Calculated properties

La2Au4AgPb [R-3m, no. 166]
functional: PW91
formation energy: -0.56 eV per atom

bct tin [I4/mmm, no. 139]
functional: DFT (PBEsol)
density of states within about 0.2 eV of the Fermi level: 0.517 states/eV per atom
mean Fermi velocity: 15.54 10⁵ m/s
elastic constant C11: 66.59 GPa
elastic constant C12: 50.10 GPa
elastic constant C13: 54.29 GPa
elastic constant C33: 50.20 GPa

beta-indium sulfide, biaxial ε_∥ = -0.5%, (001) plane
functional: DFT (LDA)
mean electron effective mass: 0.15 electron masses

CdSn2O3 [C2/m], +2.4% uniaxial strain along [010]
functional: DFT (r2SCAN)
hole mass (harmonic mean over directions): 1.257 m_e
energy relative to the unstrained cell: 4.714 meV/atom
uniaxial stress, positive in tension: 3.521 GPa